Calculated properties

* CHNH2 adsorbed on Co(0001): rev-vdW-DF2 d_min(C–Co), adsorbate C to surface Co 1.89 Å, d_min(N–Co), adsorbate N to surface Co 2.06 Å, C–H bond length in the adsorbate 1.15 Å, C–N bond length in the adsorbate 1.42 Å, N–H bond length in the adsorbate 1.02 Å